DFT-PBE gives γ-Si3N4 (Fd-3m) (-0.5% biaxial strain in the (001) plane) an energy relative to the unstrained cell of 0.812 meV/atom and a mean in-plane stress, positive in tension of -2.896 GPa.
SevenNet-l3i5 (machine-learned potential) gives KRb3Ni2O4 (Amm2) (+2.4% biaxial strain in the (001) plane) an energy relative to the unstrained cell of 3.426 meV/atom and a mean in-plane stress, positive in tension of 0.952 GPa.
PBE+D3(BJ) predicts that 2H-WSe2 (-0.8% biaxial strain in the (0001) plane) has an energy relative to the unstrained cell of 1.952 meV/atom and a mean in-plane stress, positive in tension of -1.925 GPa.
DFT-PBE gives trigonal Te (P3121) (+1.2% uniaxial strain along [1-100]) an energy relative to the unstrained cell of 0.237 meV/atom and a uniaxial stress, positive in tension of 0.199 GPa.
DFT-PBEsol gives hexagonal La2O3 (P-3m1) (+1.5% uniaxial strain along [1-100]) an energy relative to the unstrained cell of 0.956 meV/atom and a uniaxial stress, positive in tension of 1.342 GPa.
PET-MAD-S 1.6 (machine-learned potential) predicts that a two-dimensional (2D) nanosheet of WMo3O12 (+2% biaxial strain in its plane) has an energy relative to the unstrained cell of 6.579 meV/atom and a mean in-plane stress, positive in tension of 2.874 N/m.
PET-OMat-S+D3(BJ) (machine-learned potential) predicts that rutile GeO2 (P42/mnm) (+2% uniaxial strain along [001], other dimensions held) has an energy relative to the unstrained cell of 5.757 meV/atom and a uniaxial stress, positive in tension of 9.349 GPa.
PBE+D3(BJ) predicts that alpha-SnO (+1.2% biaxial strain in the (001) plane) has an energy relative to the unstrained cell of 2.207 meV/atom and a mean in-plane stress, positive in tension of 1.898 GPa.
DFT-PBEsol predicts that In3AuSn (Cm) (-2.4% biaxial strain in the (001) plane) (remark: doubtful) has an energy relative to the unstrained cell of 5.213 meV/atom.
GFN1-xTB (tight binding) gives wurtzite CuCl (+1% biaxial strain in the (0001) plane, other dimensions held) an energy relative to the unstrained cell of 1.646 meV/atom and a mean in-plane stress, positive in tension of 1.233 GPa.
DFT-r2SCAN predicts that LaAsTe (Pnma) (+1.2% biaxial strain in the (001) plane) has an energy relative to the unstrained cell of 3.077 meV/atom and a mean in-plane stress, positive in tension of 1.433 GPa.
PET-OMat-S (machine-learned potential) gives BaPbO3 (Imma) (+1.6% biaxial strain in the (001) plane) an energy relative to the unstrained cell of 4.316 meV/atom and a mean in-plane stress, positive in tension of 2.572 GPa.
PET-OMAD-S (machine-learned potential) gives AlInO3 (R3c) (+1.6% biaxial strain in the (0001) plane) an energy relative to the unstrained cell of 6.913 meV/atom and a mean in-plane stress, positive in tension of 6.801 GPa.
CHGNet 0.3.0 (machine-learned potential) gives CuGaS2 (P4/mmm) (+3% uniaxial strain along [001]) an energy relative to the unstrained cell of 6.215 meV/atom and a uniaxial stress, positive in tension of 3.721 GPa.
SCAN gives rock-salt ScN (+1.2% uniaxial strain along [110]) an energy relative to the unstrained cell of 1.083 meV/atom and a uniaxial stress, positive in tension of 4.091 GPa.
DFT-PBE gives TiSiO4 (Cmmm) (-2.25% uniaxial strain along [100], other dimensions held) an energy relative to the unstrained cell of 8.120 meV/atom and a uniaxial stress, positive in tension of -12.14 GPa.
PET-OMat-S (machine-learned potential) gives ZrNb3 (Cmmm) (+2.4% biaxial strain in the (001) plane, other dimensions held) an energy relative to the unstrained cell of 18.80 meV/atom and a mean in-plane stress, positive in tension of 6.193 GPa.
PET-OMat-S (machine-learned potential) predicts that Sr2LaNbO6 (Pmm2) (-3% biaxial strain in the (001) plane) has an energy relative to the unstrained cell of 11.53 meV/atom and a mean in-plane stress, positive in tension of -3.562 GPa.
SevenNet-0+D3(BJ) (machine-learned potential) gives GaB5N6 (P-62m) (-1.6% biaxial strain in the (11-20) plane) (remark: doubtful: it relaxed to a cell whose proportions differ from the given one's by over 8%) an energy relative to the unstrained cell of 4.245 meV/atom and a mean in-plane stress, positive in tension of -4.182 GPa.
GFN1-xTB (tight binding) gives Ti2C (Fd-3m) (-0.8% biaxial strain in the (110) plane) an energy relative to the unstrained cell of 1.304 meV/atom and a mean in-plane stress, positive in tension of -2.560 GPa.
DFT-PBE gives brownmillerite Sr2In2O5 (+1.6% uniaxial strain along [100]) an energy relative to the unstrained cell of 1.238 meV/atom and a uniaxial stress, positive in tension of 1.524 GPa.
SevenNet-0 (machine-learned potential) predicts that Ba2TiVS6 (P-3m1) (-1% biaxial strain in the (0001) plane) has an energy relative to the unstrained cell of 1.227 meV/atom and a mean in-plane stress, positive in tension of -0.869 GPa.
DFT-PBE predicts that Si7C3 (R3m) (+1.5% biaxial strain in the (0001) plane, other dimensions held) (remark: doubtful) has an energy relative to the unstrained cell of 4.442 meV/atom.
PET-OMat-S (machine-learned potential) predicts that TaNb3P4 (C2) (+3% biaxial strain in the (001) plane) has an energy relative to the unstrained cell of 33.81 meV/atom and a mean in-plane stress, positive in tension of 10.60 GPa.
PET-OMat-S (machine-learned potential) predicts that calcite (CaCO3) (-0.8% biaxial strain in the (0001) plane) has an energy relative to the unstrained cell of 0.748 meV/atom and a mean in-plane stress, positive in tension of -1.241 GPa.
PET-OMat-S (machine-learned potential) predicts that La2CoNi7Zn2 (P-6m2) (+2% biaxial strain in the (0001) plane) has an energy relative to the unstrained cell of 7.675 meV/atom and a mean in-plane stress, positive in tension of 3.973 GPa.
MACE-MPA-0 (machine-learned potential) gives CuIn2Te4 (I-4) (+1% biaxial strain in the (100) plane) an energy relative to the unstrained cell of 0.530 meV/atom and a mean in-plane stress, positive in tension of 0.249 GPa.
DFT-PBEsol predicts that PbCd3S2Se2 (Cm) (+1% biaxial strain in the (100) plane) has an energy relative to the unstrained cell of 0.477 meV/atom and a mean in-plane stress, positive in tension of 0.348 GPa.
GFN1-xTB (tight binding) gives corundum-type Ga2O3 (+1% biaxial strain in the (0001) plane) an energy relative to the unstrained cell of 1.914 meV/atom and a mean in-plane stress, positive in tension of 2.870 GPa.
PBE+D3(BJ) gives w-BN (P63mc) (+2% uniaxial strain along [0001]) an energy relative to the unstrained cell of 7.231 meV/atom and a uniaxial stress, positive in tension of 19.28 GPa.
DFT-PBEsol predicts that Li2TaO2 (P-3m1) (+3% shear strain between [010] and [100]) has an energy relative to the unstrained cell of 1.089 meV/atom and a shear stress of 1.540 GPa.
DFT (LDA) predicts that In5GaN6 (Cm) (+0.8% uniaxial strain along [001]) has an energy relative to the unstrained cell of 0.365 meV/atom and a uniaxial stress, positive in tension of 1.230 GPa.